According to HSE06 ΔSCF on r²SCAN geometries, the gallium–lithium complex (Ga_Zn–Li_Zn) in zinc(II) oxide (charge 0, atom: Li with 4 O at 1.95 to 2.06 Å, part of the defect) (remark: such values missed their lab check, which had only other elements) has a ΔE_B(Li 1s) relative to Li_Zn (q = -1) of 0.55 eV.
According to PBEsol ΔSCF on r²SCAN geometries, the aluminum–lithium complex (Al_Zn–Li_Zn) in indium gallium zinc oxide [P2/m] (Ga and Zn ordered in rows, charge 0, atom: Li with 5 O at 1.94 to 2.47 Å, part of the defect) (remark: such values missed their lab check, which had only other elements) has a ΔE_B(Li 1s) relative to Li_Zn (q = -1) of 0.38 eV.